Calculated properties

compound & space group & case & theory & remark & shortest distance from Pb to its first shell of neighbours [Å] \\
\hline
PbSSnTe & #160 & at 4.5 GPa & rev-vdW-DF2 & doubtful & 2.928 \\